Simulation summary

Compound, Space group, Theory, Reflectance at 450 nm [%], Reflectance at 550 nm [%], Reflectance at 633 nm [%], Reflectance at 650 nm [%]
La2Ru12P7, P-6, r2SCAN meta-GGA, 51, 52, 53, 53